According to HSE06 hybrid DFT, NaGaVO₄ in I-4 has a cell volume per atom of 15.2 Å3/atom.

According to revTPSS, CoPS (cobalt phosphosulphide) in Pmn2₁ (under uniaxial strain of +2% in the [100] direction) has a cell volume per atom of 13.4 Å3/atom.

At the HISS level, Ag₂SCl₆ in C2/m shows a cell volume per atom of 23.9 Å3/atom.

At the DFT (PBEsol) level, Ca₄AuCu in I422 (biaxially strained by +1% in the (001) plane) shows a cell volume per atom of 28.2 Å3/atom.

At the PET-OMAD-S (machine-learned potential) level, Al₂SnS in I-42d shows a cell volume per atom of 24.5 Å3/atom.

At the HSE03 level, L12 CrPd₃ (remark: doubtful) shows a cell volume per atom of 15.0 Å3/atom.

According to r2SCAN meta-GGA, Rb₂NaAlF₆ in P-3m1 has a cell volume per atom of 17.3 Å3/atom.

At the r2SCAN+D3(BJ) level, In₂Br₄ICl in Cm shows a cell volume per atom of 32.1 Å3/atom.